Simulation summary

As measured, SnO (P4/nmm) has an ionisation energy of 4.65 eV (film, p-type, measured in air, photoelectron spectroscopy in air). Calculations on a freestanding sheet of romarchite (tin monoxide) (2 ML) with LDA yield an ionization energy of 4.55 eV.
With PBEsol, we obtain for Sr at the Ba position in Ba2 O6 Pb1 Ti1 (space group Fm-3m) (1/6 substitution) a lattice constant a of 8.234 Å, a mean distance from the doped site to its 12 nearest neighbours of 2.886 Å and a change in volume per atom of -0.825 %.